Computed values

According to PBEsol ΔSCF on r²SCAN+rVV10 geometries, a C atom (bonded to 3 H and C; one of 4 alike) of intact adsorbed Hf(OEt)4 on OH-terminated amorphous SiO2 (4.1 OH nm⁻²) (adsorbed at an areal density of 0.34/nm²) (remark: not checked against measurements; one small patch, and a learned potential made the glass; the surface is metastable, as it has a lower form; at best metastable, as a reacted form is lower) has a core-level C 1s binding-energy shift (relative to C bonded to 3 H and C in gaseous Hf(OEt)4) of -0.40 eV.